[r2SCAN+U] CoF6NiSr [P-31c, No. 163]: net spin moment = 0.6 μB/atom
[r2SCAN+rVV10] chromium antimony trisulfide (CrSbS3) [Pnma, No. 62]: m_e* = 1.10 m_e
[r2SCAN+U] Ni3PoO6 [R3]: onset of opposite-spin states below the top of the valence band = 0.16 eV, fully spin-polarised energy range at the bottom of the conduction band = 0.07 eV
[r²SCAN] Hf4TiZr3 [Pmm2, No. 25]: imaginary dielectric function ε_2 (interband only) at 3 eV = 17, imaginary dielectric function ε_2 (interband only) at 5 eV = 7.4
[r²SCAN] Mg2Pd5As2 [P4/mmm]: shear modulus G = 12.3 GPa, tensile modulus = 35.6 GPa, Poisson's ratio = 0.45, calculated density = 8.11 g/cm³, bulk modulus −V(∂P/∂V) = 102 GPa, A^U = 5.9
[HSE] Cs2Ag2ZrS4 [C222]: calculated band gap E_g = 3.1 eV
[r2SCAN+rVV10] FrGdGeS4 [P212121]: calculated band gap E_g = 2.8 eV
[r²SCAN] B4Ca2Ru5 [Fmmm, No. 69]: EFG tensor eigenvalue V_zz for Ca = -2.83 ×10²¹ V/m², EFG asymmetry parameter η at the Ca site = 0.70, Ca NQCC (absolute value) = 2.79 MHz, highest Ca NQR frequency = 0.567 MHz, EFG tensor eigenvalue V_zz for B = 0.95 ×10²¹ V/m², EFG asymmetry parameter η at the B site = 0.48
[r²SCAN] AgAu4Ga3La2 [P-4m2, No. 115]: stiffness coefficient c11 = 121 GPa, stiffness coefficient c12 = 73.8 GPa, stiffness coefficient c13 = 91.5 GPa, stiffness coefficient c33 = 124 GPa, stiffness coefficient c44 = 22.1 GPa, stiffness coefficient c66 = 10.3 GPa
[r²SCAN] CrMoW6 [Cmmm, No. 65]: mean Bader effective charge Q_B of W = -0.08 e, mean Bader effective charge Q_B of Mo = 0.08 e, mean Bader effective charge Q_B of Cr = 0.40 e
[HSE] Br8InMn2Tl [C2/m, No. 12]: calculated lowest direct bandgap = 3.04 eV, calculated electronic band gap E_g with SOC included = 2.97 eV
[r²SCAN] FeGe2Zr [P4/nmm, No. 129]: net spin moment = 0.0 μB/atom
[r2SCAN+U] Sr2YMoO6 [P21/c]: EFG tensor eigenvalue V_zz for Sr = -4.99 ×10²¹ V/m², EFG asymmetry parameter η at the Sr site = 0.39, Sr NQCC (absolute value) = 36.8 MHz, highest Sr NQR frequency = 6.06 MHz, EFG tensor eigenvalue V_zz for Y = 5.37 ×10²¹ V/m², EFG asymmetry parameter η at the Y site = 0.32
[r2SCAN + spin-orbit coupling] Rb2Na3ReO6 [C2/m]: electronic band gap at the r2SCAN+SOC level = 2.52 eV
[r2SCAN+rVV10] Br2Cl4SeTl2 [I4/m, No. 87]: in-plane (ab) hole effective mass = 2.0 m_e, hole effective mass along the c axis = 1.8 m_e
[r²SCAN] AuCLa2Ru [P4/mmm, No. 123]: calculated electronic band gap E_g with SOC included = 0.00 eV
[r2SCAN+U] FeLu2O6Ti [P-1, No. 2]: hole effective mass along [110] = 6.8 m_e
[r2SCAN + spin-orbit coupling] C4H11NO6P2 [P-1, No. 2]: valence-band spin splitting = 0.00 meV, valence-band linear Rashba/Dresselhaus spin-splitting coefficient = 0.00 eV Å, spin splitting of the conduction band = 0.00 meV, conduction band spin splitting parameter α_c = 0.00 eV Å
[r²SCAN] CsP3O8 [P-3]: in-plane (ab) hole effective mass = 4.3 m_e, hole effective mass along the c axis = 3.3 m_e
[r²SCAN] Tm2CrS4 [Pca21]: density of states effective mass for electrons = 0.74 m_e, effective density of states in the conduction band at 300 K = 1.6e+19 cm⁻³, splitting between the lowest CB and the next like-spin CB = 0.14 eV, hole effective mass m_h* = 2.6 m_e, density of states effective mass of holes = 2.6 m_e, effective density of states in the valence band at 300 K = 1.1e+20 cm⁻³
[r²SCAN] Bi2RuSc6 [P-62m, No. 189]: ρλ figure of merit along the worst transport axis = 42.2 ×10⁻¹⁶ Ω m², spin polarization P of the electric current = 29 %
[r2SCAN + spin-orbit coupling] Rb3ScO3 [C2/m]: valence-band spin splitting = 0.00 meV, valence-band linear Rashba/Dresselhaus spin-splitting coefficient = 0.00 eV Å, spin splitting of the conduction band = 0.00 meV, conduction band spin splitting parameter α_c = 0.00 eV Å
[r²SCAN] CuPd5Sc6 [Immm, No. 71] (remark: metallic, and in good metals electrons carry most of the heat): bulk/shear modulus ratio = 2.99, longitudinal wave velocity = 5.00 km s⁻¹, transverse speed of sound = 2.40 km s⁻¹, mean acoustic wave velocity = 2.70 km s⁻¹, Debye temperature θ_D = 308 K, amorphous limit of the lattice thermal conductivity = 0.80 W/(m·K)
[r²SCAN] Au5RhZn6 [Immm, No. 71]: plasma frequency ω_p = 6.92 eV, root-mean-square Fermi velocity = 9.58 ×10⁵ m/s, ρλ = 10.3 ×10⁻¹⁶ Ω m², lowest free-carrier plasma energy = 6.34 eV, ħω_p (max) = 7.21 eV, electrical resistivity times electron mean free path (ρ·λ) for transport along the best axis = 9.19 ×10⁻¹⁶ Ω m²